According to optB88-vdW, the neutral V_S defect (next to 3 Nb) in hexagonal MoNbS4 (space group P-6m2) (24 atoms per supercell) has a density of states within about 0.4 eV of the Fermi level of 0.280 states/eV per atom.
According to optB88-vdW, a neutral W interstitial in TaWTe4 (space group P-6m2) (24-atom cell) has a density of states within about 0.4 eV of the Fermi level of 0.523 states/eV per atom.
At the DFT-PBE level, the neutral V_Sb defect (10-fold site) in rhombohedral InAu2BiSb2 (space group R3m) (24 atoms per supercell) shows a density of states within about 0.4 eV of the Fermi level of 0.447 states/eV per atom.
At the LAK level, a neutral Sn vacancy in SnGe (space group F-43m) (32-atom cell) shows a density of states within about 0.4 eV of the Fermi level of 0.292 states/eV per atom.
At the DFT-PBE level, the neutral Co_i defect in cubic CoNi3Si8 (space group Pm-3m) (24 atoms per supercell) shows a density of states within about 0.4 eV of the Fermi level of 0.241 states/eV per atom.
At the DFT-r2SCAN level, HfZrTi2Si8 (space group Cm) shows a density of states within about 0.4 eV of the Fermi level of 0.258 states/eV per atom.
At the optB86b-vdW level, WMoN2 (space group R3) shows a density of states within about 0.4 eV of the Fermi level of 0.451 states/eV per atom.
According to DFT (LDA), the S_Se defect (5-fold site) in monoclinic trinickel tetraselenide (25% S substitution) has a density of states within about 0.4 eV of the Fermi level of 0.645 states/eV per atom.
At the DFT-PBEsol level, the neutral V_Ni defect (next to 4 Co and 8 Ni) in tetragonal FeCoNi6 (space group P4/mmm) (32 atoms per supercell) shows a density of states within about 0.4 eV of the Fermi level of 1.151 states/eV per atom, a spin polarisation near the Fermi level of -67.10 %, a net spin moment of the cell of 33.44 μB and a largest spin moment on one atom of 2.801 μB.
According to DFT-PBEsol, the neutral V_C defect (next to 4 Si) in monoclinic ordered Sn0.5Si4.5C (space group Cm) (36 atoms per supercell) has a density of states within about 0.4 eV of the Fermi level of 0.164 states/eV per atom.
At the LDA+SOC level, orthorhombic ordered NbAs0.25P0.75 (space group Pmm2) (-2% (001) epitaxial strain, {001} in tetragonal indexing) shows a density of states within about 0.4 eV of the Fermi level of 0.292 states/eV per atom.
At the DFT (LDA) level, the Zn_Si defect in fluorite-type cobalt disilicide (sublattice concentration 1/16) shows a density of states within about 0.4 eV of the Fermi level of 0.430 states/eV per atom.
According to DFT-PBE, a neutral C vacancy in Ti4CN3 (space group R-3m) (32-atom cell) has a density of states within about 0.4 eV of the Fermi level of 0.398 states/eV per atom.
According to DFT-PBE, the Cu_Ni defect in tetragonal MnFe3Ni2 (space group P4/mmm) (25% Cu substitution) (remark: doubtful) has a density of states within about 0.4 eV of the Fermi level of 0.946 states/eV per atom, a spin polarisation near the Fermi level of -14.53 %, a net spin moment of the cell of 12.38 μB and a largest spin moment on one atom of 2.635 μB.
According to DFT-PBE, Zn substituting for Cu in YPtCu4 (space group F-43m) (1 in 16) has a density of states within about 0.4 eV of the Fermi level of 0.479 states/eV per atom.
At the DFT (LDA) level, Ga substituting for Ge (next to 2 Ge and 2 Si) in Ge2Si4C (space group Cm) (12.5% Ga) shows a density of states within about 0.4 eV of the Fermi level of 0.095 states/eV per atom.
According to PBE+D4, θ-Al2Cu has a density of states within about 0.4 eV of the Fermi level of 0.346 states/eV per atom.
At the rev-vdW-DF2 level, ZrMoCS (space group P-6m2) shows a density of states within about 0.4 eV of the Fermi level of 0.505 states/eV per atom.
According to DFT-PBEsol, the neutral Se_Cu defect in pyrite-type copper diselenide (24 atoms per supercell) has a density of states within about 0.4 eV of the Fermi level of 0.461 states/eV per atom.
At the DFT-PBEsol level, tetragonal Mg2SnPBr3 (space group P4/mmm) shows a density of states within about 0.4 eV of the Fermi level of 0.127 states/eV per atom.
According to DFT (LDA), a neutral N vacancy (next to 2 Ti and 4 Zr) in TiZrN2 (space group P4/mmm) (32-atom cell) has a density of states within about 0.4 eV of the Fermi level of 0.441 states/eV per atom.
At the revPBE level, HfTiSi4 (space group C2/m) shows a density of states within about 0.4 eV of the Fermi level of 0.269 states/eV per atom.
At the DFT-PBE level, a neutral C interstitial in HfZn2Ge (space group P4/mmm) (32-atom cell) shows a density of states within about 0.4 eV of the Fermi level of 0.319 states/eV per atom.
According to DFT-PBEsol, the Mo_Re defect in tetragonal TaRe2 (space group I4/mmm) (sublattice concentration 1/18) (remark: doubtful: the k-mesh, or the interpolation on it, may be too coarse) has a density of states within about 0.4 eV of the Fermi level of 0.638 states/eV per atom.
According to DFT-PBE, P substituting for Ge (next to 4 Sn) in Sn3Ge2Si (space group P3m1) (25% P) has a density of states within about 0.4 eV of the Fermi level of 0.188 states/eV per atom.
According to DFT-PBEsol, a neutral C vacancy in TiGeCSi (space group P3m1) (36-atom cell) has a density of states within about 0.4 eV of the Fermi level of 0.281 states/eV per atom.
According to DFT-PBE, tetragonal TaNb3CN3 (space group P4mm) has a density of states within about 0.4 eV of the Fermi level of 0.408 states/eV per atom.
According to r²SCAN+D3(BJ), hexagonal NbMoN2 (space group P-6m2) has a density of states within about 0.4 eV of the Fermi level of 0.526 states/eV per atom.
According to DFT-r2SCAN, orthorhombic MoNiCuAl (space group Pmmm) has a density of states within about 0.4 eV of the Fermi level of 0.907 states/eV per atom.
According to DFT-PBE, a sheet of PdTa2S3Se3 has a density of states within about 0.4 eV of the Fermi level of 0.158 states/eV per atom.
According to RPBE, rhombohedral Li2RhPtGa4 (space group R-3m) ((0001) biaxial strain ε = +2% (a {111} plane of the underlying cubic structure)) has a density of states within about 0.4 eV of the Fermi level of 0.328 states/eV per atom.
According to DFT-PBEsol, the Nb_Ta defect in orthorhombic TaWAs2 (space group Pmm2) (12.5% Nb substitution) has a density of states within about 0.4 eV of the Fermi level of 0.404 states/eV per atom.